compound & symmetry & method & isotropic aggregate V$_P$ [km s⁻¹] & transverse sound velocity v$_t$ of the polycrystalline aggregate [km s⁻¹] & Debye temperature derived from elastic moduli [K] \\
\hline
Zr-Zn compound Zr$_3$Zn & Pm$\bar{3}$n & PET-OMAD-S (machine-learned potential) & 4.708 & 2.473 & 303.9 \\
Zn$_3$MgCdSTe$_4$ & Cm & DFT-PBEsol & 3.793 & 1.941 & 212.9 \\